DFT results

## (In, V) co-doped rutile TiO₂ with 1 In and 1 V on Ti sites in 8 formula units, lowest in energy of the arrangements tried, cell shape and volume relaxed, space group P1
DFT (PBEsol) results
remark: not checked against measurements
ω_min of the optical phonons at Γ (24-atom cell, nonanalytic term excluded): 87 cm⁻¹
highest Γ-point optical phonon frequency (24-atom cell, without LO-TO splitting): 822 cm⁻¹

## (Be, W) co-doped anatase TiO₂ (1 Be_Ti + 1 W_Ti in 8 f.u.), lowest in energy of the arrangements tried, cell shape and volume relaxed, space group P1
DFT (PBEsol) results
remark: not checked against measurements
ω_min of the optical phonons at Γ (24-atom cell, nonanalytic term excluded): 62 cm⁻¹
highest Γ-point optical phonon frequency (24-atom cell, without LO-TO splitting): 908 cm⁻¹